compound  case  functional  remark  result
a free-standing (011) film of 4 cation layers cut from polar orthorhombic (Pca21) Hf0.5Zr0.5O2  polar axis c, Hf and Zr in alternate planes, with 3 H2O taken up on each face and 1 × (H⁺ taken off on the positive face and H⁺ added on the negative face) per 37 Å² cell  r²SCAN+rVV10  not checked against measurements  average cation–H2O bond length for 1-fold coordinated H2O on the positive polar surface 2.21 Å; average Bader charge of H2O coordinated to 1 cation on the positively polarized surface 0.02 e
vacuum-separated HfO2 (-101) slab containing 8 cation layers and constructed from the monoclinic structure (space group P21/c)  adsorbate density 2 H2O/35 Å² on each face  r²SCAN+rVV10  not checked against measurements  mean d(M–H2O) for surface H2O bonded to 1 cation 2.25 Å; mean Bader charge of surface μ_1-H2O 0.02 e